DFT results

When substitutional Zr at a site 4.4 Å below the Ru(10-11) surface is calculated with rev-vdW-DF2, the h_Zr above the clean-surface top atomic plane is -4.33 angstrom, the displacement Δr of Zr from its nominal lattice site is 0.04 angstrom, the Zr–Ru NN distance is 2.70 angstrom, the Bader net atomic charge Q(Zr) is 1.42 e and the maximum host-atom displacement is 0.12 angstrom.